First-principles data

With MACE-MPA-0 (machine-learned potential), we obtain for ordered HgS0.5Te0.5 in Pmmn a formation energy of 0.0 eV per atom.
With PBE, we obtain for 2H-YCuO2 in P63/mmc a static dielectric constant of 11.
With HSE06@PBE, we obtain for Sn2Pt2S7Se in P3m1 (biaxially strained by -2.25% in the (0001) plane, cell otherwise fixed) (remark: doubtful: the step to a band edge, which was taken from another method's bands, may not hold here) a computed band gap of 1.2 eV.
With PBE, we obtain for MgCdPb2O6 (magnesium cadmium lead oxide) in R3 a computed smallest direct gap of 0.426 eV.
With PBE+U, we obtain for Ni2Cr2O7 (nickel chromium oxide) in C2/m a magnetic moment of 0.5 μB per atom.
With BLYP, we obtain for an isolated sheet of BiTeI (+1% in-plane biaxial strain) a computed smallest direct gap of 1.669 eV.
With r2SCAN, we obtain for SrHgCl3 (strontium mercury chloride) in R3c a volume of 31 Å³ per atom.
With optB88-vdW, we obtain for YScHf2O7 (yttrium scandium hafnium oxide) in C2 (remark: doubtful) a hole mass (harmonic mean over directions) of 1.998 m_e.